Computed values

gas-phase silyl group transfer between AlH(CH$_3$)$_2$ and SiH$_2$Cl$_2$ producing Al(SiHCl$_2$)(CH$_3$)$_2$ and H$_2$ by CCSD(T)//ωB97X-D3(BJ) (remark: not checked against measurements) => 298 K reaction enthalpy 7.7 kJ/mol
non-crystalline In–Ga–Zn oxide with [In]:[Ga]:[Zn] = 2:1:1, Ga atom (bonded to 4 O at 1.87 to 1.93 Å), melt-quench model no. 3, without defects by r²SCAN with semicore states (remark: such values missed their lab check; a learned potential made the glass) => ⁷¹Ga quadrupolar coupling constant C_Q 28.9 MHz
c-boron arsenide, Cu interstitial defect ($\mathrm{Cu_{i}}$), [defect] = 1×10²⁰ cm⁻³, q = +1, ignoring scattering from mobile carriers by HSE06 (partly with r²SCAN force constants) + T-matrix and Boltzmann transport (remark: the same calculation in r2SCAN missed its lab check on dopants that give free carriers) => suppression of the phonon thermal conductivity at room temperature 90 %, added lattice thermal resistivity Δ(1/κ$_L$) at room temperature 5.6 m K/kW
beta-silicon nitride, Cr on the Si site ($\mathrm{Cr_{Si}}$), charge +1, spin 1/2, about Cs symmetry, nucleus: Si with 4 N at 1.72 to 1.76 Å, 3.04 Å from the atom with the most spin, mean of 3 alike by HSE06 hybrid DFT (remark: the isotropic part lacks core polarization) => ²⁹Si isotropic hyperfine coupling constant -21.0 MHz, anisotropic HF interaction constant b for ²⁹Si (defined by A∥ = a + 2b) -1.70 MHz